DFT results

Crystal	System	Method	Remark	Lower bound on the transition state's imaginary frequency [cm-1]
α-cristobalite SiO2(101) slab with 4.9 single Si–OH groups per square nanometer of surface	reaction O-SiI3* + H2O → O-SiI2(OH)* + HI (co-reactant's ligand exchange; following O-H* + SiI4 → O-SiI3* + HI; the grafted Si is bonded to one O of the surface), 1.63 nm² surface cell	r²SCAN+rVV10	so low a frequency is only rough	67